First-principles data

With PBE+D3(BJ), we obtain for ZrV2SSe5 (space group P3m1) (under biaxial strain of -2.4% in the (0001) plane) a theoretical Eg of 0.00 eV.
Calculations on V2TaNbO8 (space group C2/m) with PBE yield a theoretical Eg of 0.00 eV.